ZnGeO3 [Pnma], Cu substituting for Ge, 1 in 8 by DFT-r2SCAN → substitution energy 5.02 eV
Ni2Si2Zr [I4/mmm, No. 139], Pb substitutional on Ni (Pb(Ni)), 1 out of 10 by PET-OMat-S (machine-learned potential) → substitution energy 4.58 eV
CdI2-type palladium ditelluride, W substitutional on Pd (W(Pd)), 1 out of 9 by DFT-r2SCAN (remark: doubtful: a missing or small moment may come from starting with too little spin, or none) → substitution energy 2.30 eV
Sc2Si3 [Fdd2], Zr substituting for Sc, 1 in 12 by DFT-PBEsol → substitution energy -0.16 eV